Simulation summary

## pristine Cu(111), reaction C3H7O* → C3H7* + O* at a full inhibitor layer of isopropanol (bound by iPrOH → C3H7O* + ½ H2; 3.4 per nm²), 1.48 nm² cell
transition-state theory on rev-vdW-DF2//r²SCAN+rVV10 results
remark: r2SCAN+rVV10 missed its lab check on layers' densities and losses; the product can fall back, so it assumes a further step that takes 1 s; the products may lie far above their lowest places; with estimated vibrations
lg(r_net / s⁻¹) per site, competing pathways excluded, T = 150 °C: -14.7
lg(r_net / s⁻¹) per site, competing pathways excluded, T = 250 °C: -11.8
lg(r_net / s⁻¹) per site, competing pathways excluded, T = 350 °C: -9.9
lg(r_net / s⁻¹) per site, competing pathways excluded, T = 450 °C: -8.5

## amorphous HfO2 with 6.7 OH per nm², reaction C2F3O2* + H2O → CF3COOH + OH* at a full inhibitor layer of CF3COOH (bound by CF3COOH + OH* → C2O2F3* + H2O; 4.2 per nm²), 1.19 nm² cell, gas at 10 Pa
transition-state theory on r²SCAN+rVV10 results
remark: this method missed its lab check on layers' densities and losses; a higher saddle may lie on the way; an upper limit; one patch of a glass that a learned potential made; the loss may only thin the layer
lg(r_net / s⁻¹) per site, competing pathways excluded, T = 150 °C: -9.4
lg(r_net / s⁻¹) per site, competing pathways excluded, T = 250 °C: -4.8
lg(r_net / s⁻¹) per site, competing pathways excluded, T = 350 °C: -3.0
lg(r_net / s⁻¹) per site, competing pathways excluded, T = 450 °C: -2.2

## clean TiN(100) surface, reaction Mo(CO)6 → Mo(CO)5* + CO* at a full inhibitor layer of trimethoxy(phenyl)silane (bound by SiPh(OMe)3 → SiC8H11O2* + CH3O*; 1.1 per nm²), 1.78 nm² cell, gas at 10 Pa
transition-state theory on optB88-vdW//r²SCAN+rVV10 results
remark: not checked against measurements; from a constrained structure, not a true saddle; the product can fall back, so it assumes a further step that takes 1 s; with estimated vibrations
lg(r_net / s⁻¹) per site, competing pathways excluded, T = 250 °C: 1.7
lg(r_net / s⁻¹) per site, competing pathways excluded, T = 350 °C: -1.1

## amorphous SiO2 with 4.1 OH/nm², reaction [C4H9O3P]H* + Hf(MeCp)2Me(OMe) → [C4H9O3P]Hf(MeCp)2(OMe)* + CH4 (Hf(MeCp)2Me(OMe) = methoxo(methyl)bis(methylcyclopentadienyl)hafnium) at a full inhibitor layer of butylphosphonic acid (bound by BuPO3H2 + OH* → PC4H10O3* + H2O; 3.4 per nm²), 1.45 nm² cell, gas at 10 Pa
transition-state theory on r²SCAN+rVV10 results
remark: not checked against measurements; a spectator ligand has slipped on or left its metal; from a constrained structure, not a true saddle; one patch of a glass that a learned potential made; the separated products may be too high; the slab has a lower form; the top may be a constrained point on the way into the layer; with estimated vibrations
lg(r_net / s⁻¹) per site, competing pathways excluded, T = 150 °C: -10.4
lg(r_net / s⁻¹) per site, competing pathways excluded, T = 250 °C: -8.9
lg(r_net / s⁻¹) per site, competing pathways excluded, T = 350 °C: -8.0

## bare Ru(0001), reaction [C6H6N]* + Si(OH)(OtBu)3 → OH* + [C6H6N]Si(OtBu)3* (Si(OH)(OtBu)3 = tris(tert-butoxy)(hydroxy)silane) at a full inhibitor layer of aniline (bound by aniline → C6H6N* + ½ H2; 1.9 per nm²), 1.57 nm² cell, gas at 10 Pa
transition-state theory on optB88-vdW//r²SCAN+rVV10 results
remark: not checked against measurements; an unconfirmed saddle; the product can fall back, so it assumes a further step that takes 1 s; with estimated vibrations
lg(r_net / s⁻¹) per site, competing pathways excluded, T = 150 °C: -9.9
lg(r_net / s⁻¹) per site, competing pathways excluded, T = 250 °C: -8.4
lg(r_net / s⁻¹) per site, competing pathways excluded, T = 350 °C: -9.3

## pristine W(110), reaction Hf(NMe2)4 → Hf(NMe2)3* + NMe2* (Hf(NMe2)4 = tetrakis(dimethylamido)hafnium) at a full inhibitor layer of imidazole (bound by imidazole → C3H3N2* + ½ H2; 6.1 per nm²), less one molecule per cell,, 1.48 nm² cell, gas at 10 Pa
transition-state theory on r²SCAN+rVV10 results
remark: not checked against measurements; the inhibitors move aside, over an unknown barrier; the product can fall back, so it assumes a further step that takes 1 s; with estimated vibrations
lg(r_net / s⁻¹) per site, competing pathways excluded, T = 150 °C: -28.8
lg(r_net / s⁻¹) per site, competing pathways excluded, T = 250 °C: -27.1
lg(r_net / s⁻¹) per site, competing pathways excluded, T = 350 °C: -25.9